When Ti(CH2) adsorbed on Al-terminated Al3Ti(110) is calculated with rev-vdW-DF2 (remark: the program warned about an electronic state), the shortest adsorbate-surface Ti-Ti bond length is 2.39 Å, the nearest-neighbour Ti_ads–Al_surf distance is 2.73 Å, the nearest-neighbour C_ads–Al_surf distance is 2.11 Å, the d_Ti–C of the adsorbed species is 2.10 Å, the d_Ti–H of the adsorbed species is 2.07 Å and the d$_{max}$(C-H) within the adsorbate is 1.13 Å.
When Ti(CH3)CpCl2 adsorbed on Al-terminated γ-TiAl(110) is calculated with rev-vdW-DF2, the shortest adsorbate-surface Ti-Ti bond length is 2.69 Å, the nearest-neighbour Ti_ads–Al_surf distance is 2.75 Å, the nearest-neighbour C_ads–Al_surf distance is 2.16 Å, the nearest-neighbour Cl_ads–Al_surf distance is 2.40 Å, the d$_{max}$(Ti-C) within the adsorbate is 2.65 Å and the r$_{max}$(C–C), adsorbate-internal bonds is 1.46 Å.